{"formula": "Pd1 Pt1 Si2(1 0 0) surface", "sg": "Pmn21, No. 31", "case": "3.6 Å film", "xc": "DFT (PBE)", "DOS near EF (about ±0.2 eV) [states/eV per atom]": 0.630}
{"formula": "YCl3", "sg": "C2/m", "case": "sheet, 1 layer", "xc": "HSE06@PBE", "electron affinity χ [eV]": 2.72}
{"formula": "C2 Mo1 Si1", "sg": "P3m1, No. 156", "case": "Al_Si (site 2 of 2), 1 in 8", "xc": "r2SCAN meta-GGA", "DOS near EF (about ±0.4 eV) [states/eV per atom]": 0.400}
{"formula": "As1 Ga3 In2 Sb4", "sg": "Cm, No. 8", "xc": "DFT (PBE)", "remark": "doubtful: it includes the strain energy of another functional's geometry", "heat of formation [eV atom⁻¹]": -0.17}